Calculated properties

At the r2SCAN with semicore states level, an O atom (bonded to 3 In and 1 Zn at 2.08 to 2.16 Å) in amorphous InGaZnO4 (defect-free, quenched sample 3) (remark: such values missed their lab check; a learned potential made the glass) shows a nuclear quadrupole coupling constant C_Q of ¹⁷O of 1.16 MHz. According to r2SCAN, an O atom (of a hydroxyl; neighbours Zn at 2.09 Å (which has 4 O), In at 2.19 Å (6 O), In at 2.20 Å (6 O); H at 0.998 Å; 1.0 Å from the defect) at interstitial H (charge +1; as a hydroxyl; nearest metals In at 2.6 Å, Zn at 2.7 Å, In at 2.7 Å, In at 2.7 Å and In at 2.8 Å) in amorphous In-Ga-Zn oxide (In:Ga:Zn = 2:1:2) (remark: such values missed their lab check; a learned potential made the glass; the sign means little, as η is near 1) has a nuclear quadrupole coupling constant C_Q of ¹⁷O of -4.50 MHz and an EFG tensor asymmetry of 0.86. At the LAK on r2SCAN geometries level, an O atom (bonded to 2 In and 1 Ga; 3.58 Å from the defect) at interstitial H (charge -1; as a hydroxyl; nearest metals Ga at 2.4 Å, In at 2.4 Å, Ga at 2.4 Å, In at 2.7 Å and Ga at 2.7 Å) in amorphous In-Ga-O with In:Ga = 2:1 (remark: such values missed their lab check; a learned potential made the glass; the structure isn't a minimum in HSE06; metals trap two of the electrons, and in HSE06 such forms are almost never as stable as charge +1) shows a nuclear quadrupole coupling constant C_Q of ¹⁷O of 4.07 MHz. At the r2SCAN level, an O atom (bonded to 2 In, 1 Ga and 1 Zn; 3.83 Å from the defect) at an O vacancy holding one H (charge -1; as H on metal; the missing O was bonded to 2 In and 1 Ga; nearest metals Ga at 1.6 Å, In at 1.9 Å, In at 2.3 Å, In at 3.2 Å and Zn at 3.3 Å) in non-crystalline In–Ga–Zn oxide with [In]:[Ga]:[Zn] = 1:2:1 (remark: such values missed their lab check; a learned potential made the glass; metals trap two of the electrons, and in HSE06 such forms are almost never as stable as charge +1) shows a nuclear quadrupole coupling constant C_Q of ¹⁷O of -3.66 MHz and an EFG tensor asymmetry of 0.77. According to r2SCAN, an O atom (bonded to 2 In and 2 Zn; 3.98 Å from the defect) at interstitial H (charge -1; as a hydroxyl; nearest metals In at 2.5 Å, In at 2.7 Å, Zn at 2.8 Å, Zn at 2.8 Å and In at 2.9 Å) in amorphous In-Ga-Zn oxide (In:Ga:Zn = 2:1:1) (remark: such values missed their lab check; a learned potential made the glass; the structure isn't a minimum in HSE06; metals trap two of the electrons, and in HSE06 such forms are almost never as stable as charge +1; includes a lasting rearrangement of the glass) has a nuclear quadrupole coupling constant C_Q of ¹⁷O of 1.54 MHz and an EFG tensor asymmetry of 0.69. According to r2SCAN, an O atom (bonded to 1 In and 3 Zn at 1.94 to 2.26 Å) in amorphous In-Zn-O with In:Zn = 1:2 (quenched sample no. 1, free of defects) (remark: such values missed their lab check; a learned potential made the glass) has a nuclear quadrupole coupling constant C_Q of ¹⁷O of 3.08 MHz and an EFG tensor asymmetry of 0.70. According to r2SCAN, an O atom (bonded to 1 In and 2 Zn; 2.82 Å from the defect) at an O vacancy holding one H (charge -1; as H on metal; the missing O was bonded to 2 In and 1 Zn; nearest metals In at 1.9 Å, Zn at 2.1 Å, In at 2.2 Å, In at 3.2 Å and Zn at 3.6 Å) in amorphous In-Zn-O with In:Zn = 1:1 (remark: such values missed their lab check; a learned potential made the glass; the structure isn't a minimum in HSE06; it may ionize in a larger cell; metals trap two of the electrons, and in HSE06 such forms are almost never as stable as charge +1) has a nuclear quadrupole coupling constant C_Q of ¹⁷O of 4.22 MHz and an EFG tensor asymmetry of 0.20. At the HSE06 on r2SCAN geometries level, an O atom (bonded to 4 In; 2.40 Å from the defect) at an O vacancy holding two H (charge 0; as two H on metals; the missing O was bonded to 4 In; nearest metals In at 2.0 Å, In at 2.2 Å, In at 2.3 Å, In at 2.6 Å and In at 3.7 Å) in non-crystalline In₂O₃ (remark: such values missed their lab check; a learned potential made the glass) shows a nuclear quadrupole coupling constant C_Q of ¹⁷O of -2.72 MHz. At the HSE06 on r2SCAN geometries level, an O atom (bonded to 3 In and 1 Ga at 1.91 to 2.47 Å) in non-crystalline In–Ga–Zn oxide with [In]:[Ga]:[Zn] = 4:1:1 (quenched sample no. 2, free of defects) (remark: such values missed their lab check; a learned potential made the glass; the sign means little, as η is near 1) shows a nuclear quadrupole coupling constant C_Q of ¹⁷O of 2.75 MHz. According to HSE06 on r2SCAN geometries, an O atom (bonded to 2 In and 1 Ga; 3.22 Å from the defect) at an O vacancy (charge 0; the missing O was bonded to 1 In, 1 Ga and 2 Zn; nearest metals In at 1.5 Å, Zn at 2.2 Å, Zn at 2.3 Å, Ga at 2.7 Å and Zn at 3.5 Å) in non-crystalline In–Ga–Zn oxide with [In]:[Ga]:[Zn] = 1:1:2 (remark: such values missed their lab check; a learned potential made the glass) has a nuclear quadrupole coupling constant C_Q of ¹⁷O of -4.52 MHz. According to HSE06 on r2SCAN geometries, an O atom (bonded to 1 In and 3 Zn at 1.97 to 2.19 Å) in amorphous In-Ga-Zn oxide (In:Ga:Zn = 5:1:6) (defect-free, quenched sample 2) (remark: such values missed their lab check; a learned potential made the glass) has a nuclear quadrupole coupling constant C_Q of ¹⁷O of 2.90 MHz. At the r2SCAN level, an O atom (bonded to 3 Ga at 1.80 to 1.90 Å) in amorphous Ga2O3 (defect-free, quenched sample 4) (remark: such values missed their lab check; a learned potential made the glass) shows a nuclear quadrupole coupling constant C_Q of ¹⁷O of 4.87 MHz and an EFG tensor asymmetry of 0.28. At the LAK on r2SCAN geometries level, an O atom (bonded to 1 In and 2 Ga; 2.67 Å from the defect) at an O vacancy holding two H (charge +2; as one H on metal and a hydroxyl; the missing O was bonded to 1 In and 2 Ga; nearest metals Ga at 1.8 Å, Ga at 1.9 Å, In at 2.4 Å, Ga at 3.4 Å and In at 3.8 Å) in amorphous In-Ga-O with In:Ga = 1:1 (remark: such values missed their lab check; a learned potential made the glass) shows a nuclear quadrupole coupling constant C_Q of ¹⁷O of 5.59 MHz. At the r2SCAN with semicore states level, an O atom (bonded to 2 In, 1 Ga and 1 Zn at 1.86 to 2.35 Å) in non-crystalline In–Ga–Zn oxide with [In]:[Ga]:[Zn] = 2:1:3 (quenched sample no. 1, free of defects) (remark: such values missed their lab check; a learned potential made the glass) shows a nuclear quadrupole coupling constant C_Q of ¹⁷O of -3.33 MHz. According to r2SCAN, an O atom (bonded to 3 In and 1 Zn; 3.24 Å from the defect) at an O vacancy holding one H (charge +1; as H on metal; the missing O was bonded to 1 In and 3 Zn; nearest metals Zn at 2.0 Å, Zn at 2.1 Å, Zn at 2.4 Å, In at 2.5 Å and In at 3.0 Å) in non-crystalline In–Ga–Zn oxide with [In]:[Ga]:[Zn] = 3:1:1 (remark: such values missed their lab check; a learned potential made the glass) has a nuclear quadrupole coupling constant C_Q of ¹⁷O of -2.06 MHz and an EFG tensor asymmetry of 0.31. At the LAK on r2SCAN geometries level, an O atom (bonded to 3 Ga and 1 Zn; 3.21 Å from the defect) at an O vacancy (charge 0; the missing O was bonded to 2 Ga and 2 Zn; nearest metals Ga at 1.4 Å, Ga at 1.6 Å, Zn at 2.1 Å, Zn at 2.6 Å and Ga at 3.4 Å) in amorphous Ga-Zn-O with Ga:Zn = 2:1 (remark: such values missed their lab check; a learned potential made the glass) shows a nuclear quadrupole coupling constant C_Q of ¹⁷O of -3.26 MHz. At the r2SCAN level, an O atom (bonded to 4 Zn; 3.82 Å from the defect) at an O vacancy holding two H (charge +2; as one H on metal and a hydroxyl; the missing O was bonded to 2 Ga and 1 Zn; nearest metals Ga at 1.8 Å, Ga at 1.9 Å, Zn at 2.3 Å, Zn at 2.7 Å and Zn at 3.6 Å) in amorphous Ga-Zn-O with Ga:Zn = 1:2 (remark: such values missed their lab check; a learned potential made the glass; the sign means little, as η is near 1) shows a nuclear quadrupole coupling constant C_Q of ¹⁷O of -2.80 MHz and an EFG tensor asymmetry of 0.90. According to LAK on r2SCAN geometries, an O atom (bonded to 3 Ga; 3.69 Å from the defect) at an O vacancy holding one H (charge -1; as H on metal; the missing O was bonded to 2 In and 1 Ga; nearest metals In at 1.4 Å, In at 1.8 Å, Ga at 2.3 Å, Zn at 3.4 Å and Zn at 3.4 Å) in non-crystalline In–Ga–Zn oxide with [In]:[Ga]:[Zn] = 1:3:2 (remark: such values missed their lab check; a learned potential made the glass; metals trap two of the electrons, and in HSE06 such forms are almost never as stable as charge +1) has a nuclear quadrupole coupling constant C_Q of ¹⁷O of 5.67 MHz. At the HSE06 on r2SCAN geometries level, an O atom (bonded to 1 In and 2 Ga at 1.83 to 2.27 Å) in non-crystalline In–Ga–Zn oxide with [In]:[Ga]:[Zn] = 1:4:1 (quenched sample no. 1, free of defects) (remark: such values missed their lab check; a learned potential made the glass) shows a nuclear quadrupole coupling constant C_Q of ¹⁷O of 5.35 MHz. According to r2SCAN, an O atom (bonded to 2 In and 1 Ga; 3.11 Å from the defect) at interstitial H (charge -1; as H on metal; nearest metals In at 1.7 Å, Ga at 2.9 Å, In at 3.0 Å, In at 3.4 Å and In at 3.4 Å) in non-crystalline In–Ga–Zn oxide with [In]:[Ga]:[Zn] = 3:1:2 (remark: such values missed their lab check; a learned potential made the glass; usually not the lowest form at this charge) has a nuclear quadrupole coupling constant C_Q of ¹⁷O of 4.64 MHz and an EFG tensor asymmetry of 0.41. According to LAK on r2SCAN geometries, an O atom (bonded to 1 In and 3 Zn; 2.56 Å from the defect) at interstitial H (charge +1; as a hydroxyl; nearest metals Zn at 2.2 Å, Zn at 2.3 Å, In at 2.7 Å, In at 2.8 Å and Zn at 2.9 Å) in amorphous In-Zn-O with In:Zn = 1:3 (remark: such values missed their lab check; a learned potential made the glass) has a nuclear quadrupole coupling constant C_Q of ¹⁷O of -2.64 MHz. According to r2SCAN, an O atom (bonded to 2 In and 2 Ga; 2.99 Å from the defect) at an O vacancy holding one H (charge -1; as H on metal; the missing O was bonded to 1 In and 3 Ga; nearest metals Ga at 1.5 Å, Ga at 2.1 Å, Ga at 2.1 Å, In at 2.3 Å and In at 3.5 Å) in amorphous In-Ga-O with In:Ga = 1:5 (remark: such values missed their lab check; a learned potential made the glass; metals trap two of the electrons, and in HSE06 such forms are almost never as stable as charge +1) has a nuclear quadrupole coupling constant C_Q of ¹⁷O of 3.85 MHz and an EFG tensor asymmetry of 0.49. At the LAK on r2SCAN geometries level, an O atom (bonded to 3 Ga; 2.54 Å from the defect) at interstitial H (charge +1; as a hydroxyl; nearest metals Ga at 2.3 Å, Ga at 2.4 Å, Ga at 2.5 Å, Ga at 2.5 Å and Ga at 3.1 Å) in amorphous Ga-Zn-O with Ga:Zn = 5:1 (remark: such values missed their lab check; a learned potential made the glass) shows a nuclear quadrupole coupling constant C_Q of ¹⁷O of 5.29 MHz. According to r2SCAN, an O atom (bonded to 2 In and 1 Ga at 2.02 to 2.07 Å) in amorphous In-Ga-O with In:Ga = 1:2 (quenched sample no. 1, free of defects) (remark: such values missed their lab check; a learned potential made the glass) has a nuclear quadrupole coupling constant C_Q of ¹⁷O of 5.34 MHz and an EFG tensor asymmetry of 0.41. According to LAK on r2SCAN geometries, an O atom (bonded to 1 In, 1 Ga and 2 Zn; 3.87 Å from the defect) at interstitial H (charge +1; as a hydroxyl; nearest metals Zn at 2.5 Å, Zn at 2.5 Å, In at 2.5 Å, Ga at 2.8 Å and Ga at 2.8 Å) in non-crystalline In–Ga–Zn oxide with [In]:[Ga]:[Zn] = 4:2:3 (remark: such values missed their lab check; a learned potential made the glass) has a nuclear quadrupole coupling constant C_Q of ¹⁷O of 1.45 MHz. At the r2SCAN with semicore states level, an O atom (bonded to 3 In and 1 Ga at 1.89 to 2.29 Å) in non-crystalline In–Ga–Zn oxide with [In]:[Ga]:[Zn] = 10:1:1 (quenched sample no. 2, free of defects) (remark: such values missed their lab check; a learned potential made the glass) shows a nuclear quadrupole coupling constant C_Q of ¹⁷O of -2.03 MHz.